First-principles data

the second transition state in the aqueous cleavage of the Ge-Si bond of GeH(SiH3)2-SiH3 (a cluster model of SiGe) by F⁻ with NH4⁺, 3 further explicit waters, etchant at 1 mol/L, its parts already together, direct path with no adduct; at this point: H transfer
functional: B3LYP-D4/C-PCM
length of the Ge–Si bond to the leaving group: 4.191 Å
abs(ν_imag): 895 cm^-1